Computed values

DFT (PBE) run on (010)-oriented Bi1 Cl1 Se1 surface (Pnma), 6.2 Å thin film finished: γ_surf = 0.34 J/m²
DFT (PBEsol) run on Ti2CO (R-3m), (10-10) surface, 4.3 Å film finished: γ_surf = 3.17 J/m²
DFT (PBE) run on Ir3Rh (C2/m), (010) surface, 8.1 Å film (remark: doubtful: it includes the strain energy of another functional's geometry) finished: γ_surf = 3.19 J/m²
PET-MAD-S 1.6 (machine-learned potential) run on (11-20)-oriented ordered Sn2.5Ge0.5C2 surface (R3m), 3.7 Å thin film finished: γ_surf = 0.95 J/m²
MACE-MPA-0 (machine-learned potential) run on (100)-oriented O5 Ti1 W1 surface (Pmn2_1), 3.8 Å thin film finished: γ_surf = 0.43 J/m²
MACE-MPA-0 (machine-learned potential) run on (001)-oriented N3 Ti1 Zr2 surface (Immm), 18.9 Å thin film finished: γ_surf = 2.30 J/m²
MACE-MPA-0 (machine-learned potential) run on (11-20)-oriented Pb1 Sn1 surface (R-3m), 5.1 Å thin film finished: γ_surf = 0.29 J/m²
LAK run on (100)-oriented ordered Ge0.5Si0.5O2 surface (P2_1), 4.4 Å thin film (remark: doubtful: it includes the strain energy of another functional's geometry) finished: γ_surf = 0.60 J/m²
DFT (PBE) run on (001)-oriented ordered Hf0.2Ti0.8N surface (Immm), 7.6 Å thin film finished: γ_surf = 2.64 J/m²
PW91 run on (010)-oriented Ge2 Se1 Sn1 Te2 surface (Cm), 8.5 Å thin film (remark: doubtful: it includes the strain energy of another functional's geometry) finished: γ_surf = 0.17 J/m²
MACE-MPA-0 (machine-learned potential) run on Heusler Co2MnSi (Fm-3m), (110) surface, 5.8 Å film finished: γ_surf = 1.94 J/m²
DFT (PBE) run on (110)-oriented B1 RbH surface, 16.8 Å thin film (remark: doubtful: it includes the strain energy of another functional's geometry) finished: γ_surf = 0.25 J/m²